Simulation summary

ZrO2 in the tetragonal P42/nmc structure with Ta replacing 3.12% of the cations and N replacing 1.56% of the anions, stress-free, Zr31TaO63N SQS supercell, one configuration; r2SCAN+rVV10 (remark: this method missed its lab check); ⟨ε^S⟩, static relative permittivity 52.0; smallest principal component of the clamped static dielectric tensor 18.7; intermediate principal value of the clamped static dielectric tensor 64.6; largest principal low-frequency dielectric constant, clamped (fixed strain) 72.7
SrTiO3 perovskite (1 Al replacing Ti, 1 H interstitial, 4-f.u. cell), 0 K clamped monodomain response, lowest-energy atomic arrangement found, zero-stress geometry in P1, axes apc ≤ bpc ≤ cpc; DFT (PBEsol) (remark: the same calculation in r2SCAN+rVV10 missed its lab check; the cell is polar, so this may be a frozen ferroelectric's response; omits the quantum motion that keeps real SrTiO3 non-polar); orientationally averaged static dielectric constant 98.8; static κ along the a axis 48.0; static relative permittivity along the b axis 183; c-axis static κ 65.0
ZrO2 (polar orthorhombic Pca2₁) doped with Al on 6.25% of the cation sublattice and charge-balanced by vacancies on 1.56% of O sites, (111) growth plane, -1% biaxial strain, disorder represented by a single quasi-random Zr30Al2O63 supercell; r2SCAN+rVV10 (remark: not checked against measurements; the polar phase is strongly distorted); ⟨ε^S⟩, static relative permittivity 32.7; εzz^S (static, z along the film normal) 32.9; ⟨ε∞⟩ 4.93; static dielectric constant along the long a axis at fixed strain 20.6; εb at fixed strain (static) 28.3; static dielectric constant parallel to the polarization axis c at constant strain 49.3
gadolinium and gallium co-doped monoclinic Hf0.5Zr0.5O2 (P21/c) on 3.12% and 3.12% of cation sites respectively, with 1.56% of O sites vacant for charge compensation, stress-free, Hf15Zr15GdGaO63 SQS supercell, one configuration; DFT-LDA; ⟨ε^S⟩, static relative permittivity 18.6; smallest principal component of the clamped static dielectric tensor 15.7; intermediate principal value of the clamped static dielectric tensor 19.4; largest principal low-frequency dielectric constant, clamped (fixed strain) 20.6
perovskite-type SrTiO3/CaHfO3 superlattice with (001) interfaces, 1 and 1 cation planes in turn, stress-free, space group Pc, pseudocubic axes a ≤ b, single domain at 0 K and fixed strain; r2SCAN+rVV10 with PBEsol's Born charges and ε∞ (remark: this method missed its lab check; the cell is polar, so this may be a frozen ferroelectric's response; omits the quantum motion that keeps real SrTiO3 non-polar); orientationally averaged static dielectric constant 44.7; static dielectric constant perpendicular to the layers 51.8; static κ along the a axis 41.1; static relative permittivity along the b axis 41.1; c-axis static κ 51.9
aluminum–silicon co-doped tetragonal ZrO2 (P42/nmc), on 6.25% and 3.12% of cation sites respectively, with 1.56% of O sites vacant as compensation, stress-free, Zr29Al2SiO63 SQS supercell, one configuration; DFT (PBEsol) (remark: the same calculation in r2SCAN+rVV10 missed its lab check; the cell is held, and may deform if free); ⟨ε^S⟩, static relative permittivity 36.8; smallest principal component of the clamped static dielectric tensor 23.1; intermediate principal value of the clamped static dielectric tensor 38.9; largest principal low-frequency dielectric constant, clamped (fixed strain) 48.4
polar orthorhombic (Pca21) Hf0.5Zr0.5O2 with Mg on 6.25% of the cation sites and compensating vacancies on 3.12% of the O sites, (001) film at -2% biaxial strain, one quasi-random Hf15Zr15Mg2O62 cell; DFT (r2SCAN) (remark: not checked against measurements); ⟨ε^S⟩, static relative permittivity 23.3; εzz^S (static, z along the film normal) 27.9; ⟨ε∞⟩ 4.74; static dielectric constant along the long a axis at fixed strain 19.4; εb at fixed strain (static) 22.7; static dielectric constant parallel to the polarization axis c at constant strain 27.9
charge-compensated Er-doped tetragonal HfO2 (P42/nmc) with Er on 12.5% of cation sites and vacancies on 3.12% of O sites, stress-free, Hf28Er4O62 SQS supercell, one configuration; DFT (r2SCAN) (remark: the same calculation in r2SCAN+rVV10 missed its lab check; the tetragonal cell is distorted, and is tetragonal only on average); ⟨ε^S⟩, static relative permittivity 29.4; smallest principal component of the clamped static dielectric tensor 26.7; intermediate principal value of the clamped static dielectric tensor 29.6; largest principal low-frequency dielectric constant, clamped (fixed strain) 31.8
charge-compensated Ba-doped tetragonal HfO2 (P42/nmc) with Ba on 3.12% of cation sites and vacancies on 1.56% of O sites, stress-free, Hf31BaO63 SQS supercell, one configuration; DFT (PBEsol) (remark: the same calculation in r2SCAN+rVV10 missed its lab check; the tetragonal cell is distorted, and is tetragonal only on average); ⟨ε^S⟩, static relative permittivity 36.1; smallest principal component of the clamped static dielectric tensor 28.3; intermediate principal value of the clamped static dielectric tensor 33.5; largest principal low-frequency dielectric constant, clamped (fixed strain) 46.4
monoclinic HfO2 (P21/c) alloyed with La and Ta at 6.25% and 6.25% of the metal sites, respectively, polar-phase (001) in-plane lattice, ε∥ = 0%, this phase in its lowest-energy epitaxial orientation, single quasirandom Hf28La2Ta2O64 supercell; r2SCAN+rVV10 (remark: not checked against measurements); ⟨ε^S⟩, static relative permittivity 18.8; static εzz at fixed strain, z along the film normal, the long axis along z and the twofold axis normal to z 15.6; ⟨ε∞⟩ 4.67; smallest principal component of the clamped static dielectric tensor 15.2; intermediate principal value of the clamped static dielectric tensor 20.2; largest principal low-frequency dielectric constant, clamped (fixed strain) 20.9
monoclinic (P21/c) HfO2 with Sc on 6.25% of cation sites and F on 3.12% of anion sites, stress-free, Hf30Sc2O62F2 SQS supercell, one configuration; DFT (PBEsol); ⟨ε^S⟩, static relative permittivity 17.9; smallest principal component of the clamped static dielectric tensor 14.9; intermediate principal value of the clamped static dielectric tensor 18.6; largest principal low-frequency dielectric constant, clamped (fixed strain) 20.2
monoclinic (P21/c) Hf0.5Zr0.5O2 with Er on 6.25% of the cation sites and compensating vacancies on 1.56% of the O sites, stress-free, one quasi-random Hf15Zr15Er2O63 cell; DFT (PBEsol); ⟨ε^S⟩, static relative permittivity 19.0; smallest principal component of the clamped static dielectric tensor 16.0; intermediate principal value of the clamped static dielectric tensor 19.6; largest principal low-frequency dielectric constant, clamped (fixed strain) 21.3
charge-compensated Mg-doped tetragonal HfO2 (P42/nmc) with Mg on 6.25% of cation sites and vacancies on 3.12% of O sites, polar-phase (111) in-plane lattice, ε∥ = 0%, this phase in its lowest-energy epitaxial orientation, single quasirandom Hf30Mg2O62 supercell; r2SCAN+rVV10 (remark: this method missed its lab check; the tetragonal cell is distorted, and is tetragonal only on average); ⟨ε^S⟩, static relative permittivity 35.5; static ε^S33 in the film frame, fourfold axis at ~55° to the film normal 36.0; smallest principal component of the clamped static dielectric tensor 19.1; intermediate principal value of the clamped static dielectric tensor 33.1; largest principal low-frequency dielectric constant, clamped (fixed strain) 54.3
tetragonal (P42/nmc) HfO2 doped with 18.8 at.% Ge (cation basis), stress-free, Hf26Ge6O64 SQS supercell, one configuration; r2SCAN+rVV10 (remark: this method missed its lab check; the tetragonal cell is distorted, and is tetragonal only on average); ⟨ε^S⟩, static relative permittivity 26.6; smallest principal component of the clamped static dielectric tensor 16.3; intermediate principal value of the clamped static dielectric tensor 26.7; largest principal low-frequency dielectric constant, clamped (fixed strain) 36.7
HfO2 in the tetragonal P42/nmc structure with Ta replacing 6.25% of the cations and N replacing 3.12% of the anions, stress-free, Hf30Ta2O62N2 SQS supercell, one configuration; DFT (r2SCAN) (remark: the same calculation in r2SCAN+rVV10 missed its lab check; the tetragonal cell is distorted, and is tetragonal only on average); ⟨ε^S⟩, static relative permittivity 29.9; smallest principal component of the clamped static dielectric tensor 17.9; intermediate principal value of the clamped static dielectric tensor 27.2; largest principal low-frequency dielectric constant, clamped (fixed strain) 44.5
rutile TiO2 with 1 Ti replaced by Ba and 2 O by F in a supercell of 16 formula units, lowest in energy of the configurations sampled, zero-stress P1 structure, undistorted rutile axes a ≤ b, monodomain at 0 K with strain held fixed; DFT-LDA (remark: the same calculation in r2SCAN+rVV10 missed its lab check; the rutile cell is partly reconstructed; the rutile cell can't hold a distortion that may lower it; the cell is polar, so this may be a frozen ferroelectric's response; undoped rutile TiO2 comes out much too soft); orientationally averaged static dielectric constant 148; static κ along the a axis 98.5; static relative permittivity along the b axis 92.3; c-axis static κ 253
perovskite cell of 8 CaTiO3 units with co-substitution of 1 Ca by La and 1 Ti by Ga, one SQS supercell relaxed to zero stress, P1 symmetry, apc ≤ bpc ≤ cpc, monodomain, fixed-strain response at T = 0 K; DFT-LDA (remark: the same calculation in r2SCAN+rVV10 missed its lab check; the cell is polar, so this may be a frozen ferroelectric's response; r2SCAN+rVV10 overestimates undoped CaTiO3's permittivity); orientationally averaged static dielectric constant 133; static κ along the a axis 91.8; static relative permittivity along the b axis 185; c-axis static κ 124
P21/c Hf0.5Zr0.5O2, polar-phase (011) in-plane lattice, ε∥ = -2%, this phase in its lowest-energy epitaxial orientation, single quasirandom Hf16Zr16O64 supercell; DFT (PBEsol) (remark: not checked against measurements); ⟨ε^S⟩, static relative permittivity 21.5; static permittivity normal to the film (at fixed strain, with its long axis at about 45° to the film's normal, its twofold axis in the film's plane and the normal within its acute angle) 19.2; ⟨ε∞⟩ 5.11; smallest principal component of the clamped static dielectric tensor 16.7; intermediate principal value of the clamped static dielectric tensor 21.8; largest principal low-frequency dielectric constant, clamped (fixed strain) 25.9
Hf0.5Zr0.5O2 (Pca2₁) doped with Ge at 9.38% of the cation sublattice, stress-free, Zr15Hf14Ge3O64 SQS supercell, one configuration; DFT (PBEsol); ⟨ε^S⟩, static relative permittivity 27.1; static dielectric constant along the long a axis at fixed strain 20.6; εb at fixed strain (static) 30.2; static dielectric constant parallel to the polarization axis c at constant strain 30.4
NaCl-type MgO–BeO superlattice with (110) orientation, 1 and 1 cation planes in turn, stress-free, space group P21, pseudocubic axes a ≤ b, single domain at 0 K and fixed strain; DFT-LDA (remark: not checked against measurements; the rock-salt cell is probably only metastable; r2SCAN+rVV10 misses the rise in permittivity seen in real (Be,Mg)O films); orientationally averaged static dielectric constant 7.69; static dielectric constant perpendicular to the layers 7.73; static κ along the a axis 7.28; static relative permittivity along the b axis 8.21; c-axis static κ 7.60
ZrO2:Y (18.8 cat%) in the monoclinic P21/c phase with compensating V_O on 4.69% of sites, stress-free, Zr26Y6O61 SQS supercell, one configuration; hybrid DFT (HSE06); ⟨ε^S⟩, static relative permittivity 18.4; ⟨ε∞⟩ 4.28; smallest principal component of the clamped static dielectric tensor 16.4; intermediate principal value of the clamped static dielectric tensor 18.9; largest principal low-frequency dielectric constant, clamped (fixed strain) 20.0
polar orthorhombic (Pca21) Hf0.5Zr0.5O2 with Se on 3.12% of the anion sites, stress-free, Hf16Zr16O62Se2 SQS supercell, one configuration; DFT (r2SCAN); ⟨ε^S⟩, static relative permittivity 26.1; static dielectric constant along the long a axis at fixed strain 22.6; εb at fixed strain (static) 26.8; static dielectric constant parallel to the polarization axis c at constant strain 28.9
TiO2 (structure type: anatase), (001) film strained 50% of the way to the lattice of SrRuO3, space group I41/amd, the ideal anatase cell's axes a ≤ b, single domain at 0 K and fixed strain; DFT-LDA (remark: the same calculation in r2SCAN+rVV10 missed its lab check); orientationally averaged static dielectric constant 62.7; through-thickness static relative permittivity 26.7; static κ along the a axis 80.7; static relative permittivity along the b axis 80.7; c-axis static κ 26.7
charge-compensated B-doped tetragonal Hf0.5Zr0.5O2 (P42/nmc) with B on 6.25% of cation sites and vacancies on 1.56% of O sites, stress-free, Hf15Zr15B2O63 SQS supercell, one configuration; hybrid DFT (HSE06) (remark: the same calculation in r2SCAN+rVV10 missed its lab check; the tetragonal cell is distorted, and is tetragonal only on average); ⟨ε^S⟩, static relative permittivity 27.5; smallest principal component of the clamped static dielectric tensor 23.3; intermediate principal value of the clamped static dielectric tensor 27.2; largest principal low-frequency dielectric constant, clamped (fixed strain) 31.9